Simulation summary

Mn2Ga2Ge (space group P-3m1, no. 164) / TM (remark: doubtful: the cell isn't fully relaxed) / electronic DOS in a window of about ±0.2 eV centered on the Fermi energy 0.529 states/eV per atom / spin polarization near EF 17.42 % / largest local spin magnetic moment μ_spin 2.113 μB
CsZn4BiAs2 (space group P4/mmm, no. 123), under uniaxial strain of -1% in the [001] direction / DFT (PBEsol) / cell volume per atom 24 Å^3/atom